Calculated properties

With r2SCAN+rVV10, we obtain for a short-circuited WSi2(001)/Hf0.5Zr0.5O2(001)/WSi2(001) capacitor with a ferroelectric Pca2_1 film and Si-terminated electrodes (8 cation planes thick, ordered alloy, tetragonal WSi2 strained to fit the film, abrupt single-domain model, polarization counted from cubic fluorite, polarized from bottom to top, with one O moved from the film's outermost layer into the electrode at the top interface, one per 53 Å², neutral cell, planes counted from the interface that the polarization points away from) (remark: not checked against measurements) a density of states at the Fermi level in cation plane 7 of 0.016 per eV per cation and a density of states at the Fermi level in cation plane 8 of 0.18 per eV per cation.
With r2SCAN+rVV10, we obtain for a shorted KNbO3 FeCAP (P4mm phase, (001) orientation) with SrO-terminated SrIrO3(001) on both sides (17 cation planes thick, ending in NbO2, cubic perovskite SrIrO3 strained to fit the film, abrupt single-domain model, planes counted from the interface that the polarization points away from) (remark: not checked against measurements) a density of states at the Fermi level in cation plane 7 of 0.020 per eV per cation, a density of states at the Fermi level in cation plane 8 of 0.00072 per eV per cation, a density of states at the Fermi level in cation plane 9 of 0.080 per eV per cation, a density of states at the Fermi level in cation plane 10 of 0.0022 per eV per cation, a density of states at the Fermi level in cation plane 11 of 0.22 per eV per cation and a density of states at the Fermi level in cation plane 12 of 0.0046 per eV per cation.
Calculations on a zero-bias junction of FE Hf0.5Zr0.5O2(001) (Pca2_1) with W-terminated WN(0001) on both sides (8 cation planes thick, ordered alloy, NiAs-type WN strained to fit the film, abrupt single-domain model, polarization counted from cubic fluorite, planes counted from the interface that the polarization points away from) with r2SCAN+rVV10 (remark: not checked against measurements; the electrode is strained by up to 7.2%) yield a density of states at the Fermi level in cation plane 7 of 0.0069 per eV per cation and a density of states at the Fermi level in cation plane 8 of 0.16 per eV per cation.
Calculations on a shorted PbZr0.5Ti0.5O3 FeCAP (P4mm phase, (001) orientation) with SrO-terminated SrMoO3(001) on both sides (17 cation planes thick, ending in (Zr,Ti)O2, ordered alloy, cubic perovskite SrMoO3 strained to fit the film, abrupt single-domain model, planes counted from the interface that the polarization points away from) with r2SCAN+rVV10 (remark: not checked against measurements) yield a density of states at the Fermi level in cation plane 7 of 5.9e-07 per eV per cation, a density of states at the Fermi level in cation plane 8 of 1.9e-06 per eV per cation, a density of states at the Fermi level in cation plane 9 of 2e-05 per eV per cation, a density of states at the Fermi level in cation plane 10 of 8.1e-05 per eV per cation, a density of states at the Fermi level in cation plane 11 of 0.00080 per eV per cation and a density of states at the Fermi level in cation plane 12 of 0.0034 per eV per cation.
With r2SCAN+rVV10, we obtain for a shorted capacitor of polar (Pca21) Hf0.5Zr0.5O2 (001) between RhAl(110) electrodes (8 cation planes thick, ordered alloy, CsCl-type RhAl strained to fit the film, abrupt single-domain model, polarization counted from cubic fluorite, polarized from bottom to top, with one O moved from the film's outermost layer into the electrode at the top interface, one per 79 Å², neutral cell, planes counted from the interface that the polarization points away from) (remark: not checked against measurements; an electrode reconstructed; the defect is spread over several sites) a density of states at the Fermi level in cation plane 7 of 0.0056 per eV per cation and a density of states at the Fermi level in cation plane 8 of 0.089 per eV per cation.
Calculations on a zero-bias junction of FE Hf0.5Zr0.5O2(001) (Pca2_1) with Ti-terminated TiB2(0001) on both sides (8 cation planes thick, ordered alloy, AlB2-type TiB2 strained to fit the film, abrupt single-domain model, polarization counted from cubic fluorite, planes counted from the interface that the polarization points away from) with r2SCAN+rVV10 (remark: not checked against measurements) yield a density of states at the Fermi level in cation plane 7 of 0.24 per eV per cation and a density of states at the Fermi level in cation plane 8 of 0.46 per eV per cation.
Calculations on a shorted capacitor of wurtzite Al0.75Sc0.25N (0001) between Mo(110) electrodes (8 cation planes thick, ordered alloy with zigzag chains of the rarer cation, bcc Mo strained to fit the film, abrupt single-domain model, planes counted from the interface that the polarization points away from) with r2SCAN+rVV10 (remark: not checked against measurements; the electrode is strained by up to 6.3%) yield a density of states at the Fermi level in cation plane 7 of 0.0086 per eV per cation and a density of states at the Fermi level in cation plane 8 of 0.048 per eV per cation.
With r2SCAN+rVV10, we obtain for a T-phase (P4mm) PbTiO3 (001) layer between two grounded Pt (001) contacts (17 cation planes thick, ending in TiO2, fcc Pt strained to fit the film, abrupt single-domain model, planes counted from the interface that the polarization points away from) (remark: not checked against measurements) a density of states at the Fermi level in cation plane 7 of 2.8e-06 per eV per cation, a density of states at the Fermi level in cation plane 8 of 1.4e-07 per eV per cation, a density of states at the Fermi level in cation plane 9 of 3.4e-06 per eV per cation, a density of states at the Fermi level in cation plane 10 of 8.8e-07 per eV per cation, a density of states at the Fermi level in cation plane 11 of 5.1e-05 per eV per cation and a density of states at the Fermi level in cation plane 12 of 1.4e-05 per eV per cation.
Calculations on a shorted capacitor of wurtzite Al0.67Sc0.33N (0001) between Ta-ended TaN(111) electrodes (8 cation planes thick, ordered alloy with zigzag chains of the rarer cation, rock-salt TaN strained to fit the film, abrupt single-domain model, planes counted from the interface that the polarization points away from) with r2SCAN+rVV10 (remark: not checked against measurements; the electrode is strained by up to 5.4%) yield a density of states at the Fermi level in cation plane 7 of 0.0074 per eV per cation and a density of states at the Fermi level in cation plane 8 of 0.031 per eV per cation.
Calculations on a short-circuited Rh(110)/Hf0.5Zr0.5O2(001)/Rh(110) capacitor with a polar Pca2_1 film (8 cation planes thick, ordered alloy, fcc Rh strained to fit the film, abrupt single-domain model, polarization counted from cubic fluorite, polarized from bottom to top, with one O vacancy in the outermost layer at the top interface, one per 79 Å², neutral cell, planes counted from the interface that the polarization points away from) with r2SCAN+rVV10 (remark: not checked against measurements) yield a density of states at the Fermi level in cation plane 7 of 0.0059 per eV per cation and a density of states at the Fermi level in cation plane 8 of 0.11 per eV per cation.
With r2SCAN+rVV10, we obtain for a short-circuited Mo(110)/Hf0.5Zr0.5O2(001)/Mo(110) capacitor with a polar Pca2_1 film (8 cation planes thick, ordered alloy, bcc Mo strained to fit the film, abrupt single-domain model, polarization counted from cubic fluorite, with Ta in place of all the outermost cations and 1/2 O added for each outermost cation at its top interface, polarized toward the top interface, planes counted from the interface that the polarization points away from) (remark: not checked against measurements) a density of states at the Fermi level in cation plane 7 of 0.013 per eV per cation and a density of states at the Fermi level in cation plane 8 of 0.24 per eV per cation.
With r2SCAN+rVV10, we obtain for t-PbTiO3(001) (space group P4mm) between Rh-terminated RhAl(001) electrodes in short circuit (16 cation planes thick, ending in TiO2 below and PbO above, CsCl-type RhAl strained to fit the film, abrupt single-domain model, polarized toward the top interface, planes counted from the interface that the polarization points away from) (remark: not checked against measurements; the electrode is strained by up to 7.8%) a density of states at the Fermi level in cation plane 7 of 2.4e-06 per eV per cation, a density of states at the Fermi level in cation plane 8 of 2.7e-06 per eV per cation, a density of states at the Fermi level in cation plane 9 of 2.3e-06 per eV per cation, a density of states at the Fermi level in cation plane 10 of 2.4e-05 per eV per cation, a density of states at the Fermi level in cation plane 11 of 4.4e-05 per eV per cation and a density of states at the Fermi level in cation plane 12 of 0.00028 per eV per cation.
With r2SCAN+rVV10, we obtain for a short-circuited Ag(110)/wurtzite AlN(0001)/Ag(110) capacitor (8 cation monolayers numbered in the direction of the polarization, single-domain state, abrupt contacts to face-centred cubic Ag strained onto the film) (remark: not checked against measurements; the electrode is strained by up to 7.0%; an electrode reconstructed) a density of states at the Fermi level in cation plane 7 of 0.0045 per eV per cation and a density of states at the Fermi level in cation plane 8 of 0.020 per eV per cation.
Calculations on a shorted capacitor of wurtzite Al0.67Sc0.33N (0001) between Pt(111) electrodes (8 cation planes thick, ordered alloy with zigzag chains of the rarer cation, fcc Pt strained to fit the film, abrupt single-domain model, with 1/3 N removed for each outermost cation at its top interface, polarized away from the top interface, planes counted from the interface that the polarization points away from) with r2SCAN+rVV10 (remark: not checked against measurements) yield a density of states at the Fermi level in cation plane 7 of 0.010 per eV per cation and a density of states at the Fermi level in cation plane 8 of 0.018 per eV per cation.
Calculations on a shorted capacitor of wurtzite AlN (0001) between Ta(111) electrodes (8 cation planes thick, bcc Ta strained to fit the film, abrupt single-domain model, planes counted from the interface that the polarization points away from) with r2SCAN+rVV10 (remark: not checked against measurements; an electrode reconstructed) yield a density of states at the Fermi level in cation plane 7 of 0.0036 per eV per cation and a density of states at the Fermi level in cation plane 8 of 0.021 per eV per cation.
Calculations on (0001)-oriented wurtzite Al0.67Sc0.33N between short-circuited titanium-terminated TiN(111) electrodes (8 cation planes thick, ordered alloy with zigzag chains of the rarer cation, rock-salt TiN strained to fit the film, abrupt single-domain model, with 2/3 N added for each outermost cation at its top interface, polarized toward the top interface, planes counted from the interface that the polarization points away from) with r2SCAN+rVV10 (remark: not checked against measurements; the electrode is strained by up to 5.6%) yield a density of states at the Fermi level in cation plane 7 of 0.0047 per eV per cation and a density of states at the Fermi level in cation plane 8 of 0.029 per eV per cation.